compound & symmetry & method & result \\
\hline
CsInSb & P4/nmm & r2SCAN+rVV10 & largest principal plasma frequency 4.63 eV; ħω_p,max − ħω_p,min 4.02 eV \\
LaScGe & I4/mmm & r2SCAN+rVV10 & largest principal plasma frequency 2.38 eV; intermediate-to-minimum plasma frequency ratio 1.7 \\
Y3Si3Cl2 & C2/m & r2SCAN+rVV10 & largest principal plasma frequency 2.93 eV; intermediate-to-minimum plasma frequency ratio 2.1 \\
In2BN & Pma2 & r2SCAN+rVV10 & largest principal plasma frequency 7.79 eV; ħω_p,max − ħω_p,min 6.97 eV \\
La$_3$Ir$_2$HgC$_2$ & Pmmm & r2SCAN+rVV10 & largest principal plasma frequency 5.75 eV; ħω_p,max − ħω_p,min 3.09 eV \\
Li$_5$Pt$_2$ & Cmmm & r2SCAN+rVV10 & largest principal plasma frequency 8.22 eV; ħω_p,max − ħω_p,min 4.52 eV \\
Zr$_2$P$_3$S & P4/nmm & r2SCAN+rVV10 & largest principal plasma frequency 4.92 eV; ħω_p,max − ħω_p,min 4.16 eV \\
Ni$_4$Bi$_{13}$I$_6$ & Immm & r2SCAN+rVV10 & largest principal plasma frequency 4.01 eV; ħω_p,max − ħω_p,min 3.59 eV \\